GGA-PBEsol predicts that LaCo2B2 (lanthanum cobalt boride) in I4/mmm has a phonon-limited resistivity at 300 K along the best direction of 15.35 μΩ cm, a ratio of the highest to the lowest resistivity by direction of 1.62, a phonon-limited resistivity at 77 K by Ziman's formula of 2.52 μΩ cm, a rise of the phonon-limited resistivity with temperature at 300 K of 0.42 % per K, a Drude lifetime of the electrons at 300 K of 15.4 fs and a plasma energy in PBEsol of 3.92 eV.